DFT results

- Ir in Fm3̄m, #225, solute Cu on the (111) surface, Cu adsorbed against a close-packed step (type B, triangular microfacet), adatom spacing 8.1 Å along the step, unreconstructed vicinal (332) with 12.5 Å terraces: DFT-PBEsol (remark: converged only to about 0.04 eV) work-function shift Δφ with respect to the clean surface -0.11 eV